Simulation summary

Within rev-vdW-DF2 on r²SCAN+rVV10 geometries, isolated Ti atom on substrate-free 1T-HfS2 single layer with a cross-layer S vacancy pair on nearest-neighbour top and bottom sites (remark: the same calculation in r2SCAN+rVV10 missed its lab check; the highest hop lies on one face, not in the crossing) is found to have a ΔETS for atom permeation, referenced to the gas-phase atom of -3.15 eV and a saddle-point energy for permeation through the sheet, relative to an adatom on the pristine sheet of 1.55 eV.